Simulation summary

When W3MoB8 (#156) (ε_[0001] = -1.6%, uniaxial) is calculated with DFT (PBE), the DOS near EF (about ±0.4 eV) is 0.271 states/eV per atom, the E(ε) − E(0) is 4.854 meV atom⁻¹ and the axial stress under uniaxial loading (tensile positive) is -10.39 GPa.